Simulation summary

Ir [Fm3̄m], randomly distributed substitutional Ge on Ir sites, 5.8 per 100 lattice sites by PBEsol → minimum Ge–Ge nearest-neighbor distance 2.91 Å, shortest Ge–Ir distance 2.57 Å, minimum Ir–Ir nearest-neighbor distance 2.65 Å